DFT results

S⁻ formation from gaseous MoOS2 by electron-induced ion-pair dissociation, leaving MoOS⁺ by PBE0-D3(BJ)//ωB97X-D3(BJ) (remark: not checked against measurements) -> thermochemical threshold energy at 0 K 10.43 eV
gaseous CF3CH=CHF, name: (E)-1,3,3,3-tetrafluoropropene by binary-encounter-Bethe (BEB) theory on Hartree-Fock orbitals with an ωB97M-V threshold (remark: not checked against measurements) -> total electron-impact ionization cross section at 12 eV 0.0783 Å², total electron-impact ionization cross section at 15 eV 0.357 Å², total electron-impact ionization cross section at 20 eV 1.09 Å², total electron-impact ionization cross section at 30 eV 3.60 Å², total electron-impact ionization cross section at 50 eV 6.68 Å², total electron-impact ionization cross section at 70 eV 8.00 Å²